First-principles data

crystal, space group, theory, calculated largest energy gap near the Fermi level [eV], calculated HOMO-LUMO energy gap ΔEHL [eV]
ordered Mg0.5Cd0.5S, P3m1, revTPSS, 2.004, 2.004